DFT results

ordered Ba₀.₇₅Ca₀.₂₅(11-20) in P-6m2, no. 187, 4.2 Å film by HSE06 (remark: doubtful: a label or description may not fit the structure that was computed) -> work function 2.39 eV
Fe₃Pt₂Ni₅(110) in P4/mmm, no. 123, 5.5 Å film by PBEsol -> surface energy 2.48 J/m²
TaTi₂SiC₄(11-20) in P3m1, no. 156, 8.2 Å film by PBEsol -> work function 3.63 eV
YLuO3 in R-3, (10-11) surface, 9.3 Å film by HSE06 -> calculated band gap 4.14 eV